DFT results

Crystal, Symmetry, Theory, Remark, Highest zone-center phonon frequency [cm-1]
Ni5Si, Cmmm, r²SCAN, without LO-TO splitting, 333
CsNdSe2, R-3m, SevenNet-l3i5 (machine-learned potential), without LO-TO splitting, 145